Simulation summary

We ran transition-state theory on rev-vdW-DF2//r2SCAN+rVV10 on bis(1-dimethylamino-2-propoxo)nickel adsorbed on amorphous SiO₂ with 4.1×10¹⁴ OH/cm² (1.45 nm² cell, gas at 10 Pa) (remark: not checked against measurements; one patch of a glass that a learned potential made; the slab has a lower form) and found that its log₁₀ of the equilibrium fractional surface coverage of the undissociated molecule at 250 °C, reactions excluded is 0.0.

We ran optB88-vdW//r2SCAN+rVV10 on the reaction 2 PC4H10O3* → PC4H10O2* + PC4H9O3* + HO* at a full inhibitor layer of butylphosphonic acid (bound by BuPO3H2 → PC4H10O3* + ½ H2; 5.6 per nm²) on bare TiN(100) (1.78 nm² cell) (remark: r2SCAN+rVV10 missed its lab check on layers' densities and losses; other bonds change too; the products may lie far above their lowest places) and found that its heat of reaction at the DFT energy level (ΔE), to adsorbed products is 2.51 eV.

When bis(cyclopentadienyl)cobalt adsorbed on a full inhibitor layer of butanethiol (bound by BuSH → C4H9S* + ½ H2; 6.1 per nm²) on Co (0001), bare (1.47 nm² cell) is calculated with r2SCAN+rVV10, the shortest H···H distance between the molecule and an inhibitor is 2.14 angstrom, the precursor Co height above the top non-hydrogen atom of the undisturbed layer is 3.8 angstrom and the adsorbate net charge from Bader analysis is 0.05 e.

We ran transition-state theory on HSE06-D3(BJ)//r2SCAN+rVV10 on the reaction Mo(PhEt)* + H2 → Mo(H2)* + PhEt (with the co-reactant's H-H bond parted) on AlN(0001), with NH2 on three in four of the top Al atoms and NH3 on the rest, carrying the product of Mo(PhEt)2 → Mo(PhEt)* + PhEt (1.00 nm² cell, gas at 10 Pa) (remark: not checked against measurements; a lower path may exist; from a constrained structure, not a true saddle; its electronic state is in doubt; the polar slab has an unscreened field; the precursor's own reaction is doubtful; with estimated vibrations) and found that its log10 of the net rate per site in s⁻¹ at 150 °C, for this reaction in the absence of competing ones is -8.5, its log10 of the net rate per site in s⁻¹ at 250 °C, for this reaction in the absence of competing ones is -5.0, its log10 of the net rate per site in s⁻¹ at 350 °C, for this reaction in the absence of competing ones is -2.7 and its log10 of the net rate per site in s⁻¹ at 450 °C, for this reaction in the absence of competing ones is -1.1.

We ran transition-state theory on optB88-vdW//r2SCAN+rVV10 on the reaction [C6H5N]H* + AlEt3 → [C6H5N]AlEt2* + C2H6 (AlEt3 = triethylaluminium) at a full inhibitor layer of aniline (bound by aniline → C6H6N* + ½ H2; 2.7 per nm²) on W (110), bare (1.48 nm² cell, gas at 10 Pa) (remark: not checked against measurements; with estimated vibrations) and found that its Arrhenius activation energy of the surface reaction starting from the adsorbed state at 250 °C is 1.15 eV, its log k (base 10, k in s⁻¹) for the surface reaction from the adsorbed state at 250 °C is 2.0, its log10 of the reverse rate constant in s⁻¹ at 250 °C is -1.9, its Arrhenius activation energy for product desorption into the gas phase at 250 °C is 0.48 eV, its common logarithm of k_des in s⁻¹ for the volatile product at 250 °C is 11.2 and its log10 of the reaction probability per surface collision at 250 °C is -4.8.

We ran transition-state theory on optB88-vdW//r2SCAN+rVV10 on tetrakis(dimethylamido)hafnium adsorbed on a full inhibitor layer of (3-aminopropyl)triethoxysilane (bound by APTES + H* → SiC7H18NO2* + C2H6O; 1.7 per nm²), less one molecule per cell, on amorphous HfO2 with 6.7 OH per nm² (1.19 nm² cell) (remark: not checked against measurements; one patch of a glass that a learned potential made; the reference layer relaxed to a lower form; with estimated vibrations) and found that its Arrhenius E_a for molecular desorption at 250 °C is 1.60 eV, its decadic logarithm of the molecular desorption rate constant in s⁻¹ at 150 °C is 3.2, its decadic logarithm of the molecular desorption rate constant in s⁻¹ at 250 °C is 6.9 and its decadic logarithm of the molecular desorption rate constant in s⁻¹ at 350 °C is 9.3.

When H2 adsorbed on amorphous WO3 with 4.1 OH per nm² (a model of tungsten's native oxide), carrying the product of O-H* + MoCp2H2 → O-MoH2(C5H5)* + CpH (1.46 nm² cell) is calculated with transition-state theory on optB88-vdW//r2SCAN+rVV10 (remark: not checked against measurements; one patch of a glass that a learned potential made), the decadic logarithm of the molecular desorption rate constant in s⁻¹ at 450 °C is 13.2.

We ran transition-state theory on optB88-vdW//r2SCAN+rVV10 on the reaction Ru(C5H5)(CO)2* + H2 → RuH(CO)2* + CpH on OH-terminated amorphous TiO₂ (4.1 OH per nm²) carrying O-Ru(C₅H₅)(CO)₂* formed via O-H* + RuCpEt(CO)2 → O-Ru(C₅H₅)(CO)₂* + C₂H₆ (1.46 nm² cell, gas at 10 Pa) (remark: not checked against measurements; one patch of a glass that a learned potential made; with estimated vibrations) and found that its log k (base 10, k in s⁻¹) for the surface reaction from the adsorbed state at 250 °C is -9.5.

When the reaction MoCl5 → MoCl4* + Cl* at a full inhibitor layer of ethanol (bound by EtOH → C2H5O* + H*; 5.1 per nm²), less one molecule per cell, on clean C54-TiSi₂(001) surface (1.57 nm² cell, gas at 10 Pa) is calculated with transition-state theory on rev-vdW-DF2//r2SCAN+rVV10 (remark: not checked against measurements; from a constrained structure, not a true saddle; the inhibitors move aside, over an unknown barrier; the slab has a lower form; the top may be a constrained point on the way into the layer; with estimated vibrations), the log10 of the net rate per site in s⁻¹ at 250 °C, for this reaction in the absence of competing ones is 0.0, the log10 of the net rate per site in s⁻¹ at 400 °C, for this reaction in the absence of competing ones is 2.6 and the log10 of the net rate per site in s⁻¹ at 550 °C, for this reaction in the absence of competing ones is 1.9.

When the reaction C3H9OSi* + H2 → C3H10OSi + H* at a full inhibitor layer of (dimethylamino)trimethylsilane (bound by SiMe3(NMe2) + H* → SiC3H9* + C2H7N; 2.5 per nm²) on amorphous RuO₂ film on Ru(0001) bearing 3.8 OH/nm² (model of the native oxide on Ru) (1.57 nm² cell, gas at 10 Pa) is calculated with transition-state theory on r2SCAN+rVV10 (remark: this method missed its lab check on layers' densities and losses; one patch of a glass that a learned potential made; with estimated vibrations), the Arrhenius activation energy for product desorption into the gas phase at 250 °C is 1.41 eV, the log10 of the pre-exponential factor for product desorption in s⁻¹ at 250 °C is 18.4 and the common logarithm of k_des in s⁻¹ for the volatile product at 250 °C is 4.9.

When the reaction [C2H4S2]H* + Ru(EtCp)2 → [C2H4S2]Ru(EtCp)* + EtCpH (Ru(EtCp)2 = bis(ethylcyclopentadienyl)ruthenium) at a full inhibitor layer of 1,2-ethanedithiol (bound by ethanedithiol + NH2* → C2H5S2* + NH3; 3.4 per nm²) on amorphous Si₃N₄ with surface densities of 4.3 NH₂ and 4.3 NH per nm² (1.16 nm² cell, gas at 10 Pa) is calculated with transition-state theory on rev-vdW-DF2//r2SCAN+rVV10 (remark: not checked against measurements; its edge-sharing tetrahedra may be unusually reactive; one patch of a glass that a learned potential made; the reference layer relaxed to a lower form; the slab has a lower form; with estimated vibrations), the log10 of the reverse rate constant in s⁻¹ at 250 °C is 4.6 and the log10 of the reaction probability per surface collision at 250 °C is -13.7.

When the reaction RuCp2 → C10H9Ru* + H* (by C-H scission; RuCp2 = bis(cyclopentadienyl)ruthenium) on bare NiSi(010) surface, indexed in Pnma with b as the shortest axis (1.13 nm² cell, gas at 10 Pa) is calculated with transition-state theory on optB88-vdW//r2SCAN+rVV10 (remark: r2SCAN+rVV10 missed its lab check on sticking probabilities; a higher saddle may lie on the way; crowded by its periodic images; the adsorbed molecule has a nearly broken bond; the slab has a lower form; with estimated vibrations), the Arrhenius activation energy of the surface reaction starting from the adsorbed state at 250 °C is 1.34 eV and the log k (base 10, k in s⁻¹) for the surface reaction from the adsorbed state at 250 °C is -0.6.

When the reaction HfCpCl3 → C5H4Cl3Hf* + H* (by C-H scission, on the surface's metal atoms; HfCpCl3 = trichloro(cyclopentadienyl)hafnium) on distorted cubic TaN(100), bare (1.54 nm² cell, gas at 10 Pa) is calculated with transition-state theory on rev-vdW-DF2//r2SCAN+rVV10 (remark: this method missed its lab check on sticking probabilities; its electronic state is in doubt; the ideal slab's distortion is peculiar to this cell; with estimated vibrations), the Arrhenius activation energy of the surface reaction starting from the adsorbed state at 250 °C is 0.95 eV and the log k (base 10, k in s⁻¹) for the surface reaction from the adsorbed state at 250 °C is 3.4.

We ran rev-vdW-DF2//r2SCAN+rVV10 on the reaction [C4H9S]* + HfCp2Me2 → Me* + [C4H9S]Hf(C5H5)2Me (HfCp2Me2 = bis(cyclopentadienyl)dimethylhafnium) at a full inhibitor layer of butanethiol (bound by BuSH → C4H9S* + ½ H2; 5.7 per nm²), less one molecule per cell, on Ru (0001), bare (1.57 nm² cell) (remark: not checked against measurements; a higher saddle may lie on the way; from a constrained structure, not a true saddle) and found that its TS energy relative to separated reactants is 2.62 eV and its reaction barrier from the adsorbed state is 3.23 eV.

When bis(cyclopentadienyl)dimethylhafnium adsorbed on a full inhibitor layer of acetylacetone (enol) (bound by Hacac → C5H7O2* + ½ H2; 2.7 per nm²) on Cu (111), bare (1.48 nm² cell, gas at 10 Pa) is calculated with transition-state theory on r2SCAN+rVV10 (remark: not checked against measurements; with estimated vibrations), the log₁₀ of the equilibrium fractional surface coverage of the undissociated molecule at 250 °C, reactions excluded is -8.6.

We ran r2SCAN+rVV10 on the reaction MoO2Cl2 → MoO2Cl* + Cl* at a full inhibitor layer of acetic acid (bound by AcOH → C2H3O2* + ½ H2; 7.2 per nm²), less one molecule per cell, on bare Pt(111) (1.67 nm² cell) (remark: not checked against measurements; an inhibitor lifts off the surface, over an unknown barrier; includes a rearrangement of the surface; the inhibitors move aside, over an unknown barrier; the top may be a constrained point on the way into the layer) and found that its TS energy relative to separated reactants is -0.45 eV and its inhibitor-induced shift in transition-state energy (inhibited minus uninhibited surface, each at its best site) is 1.14 eV.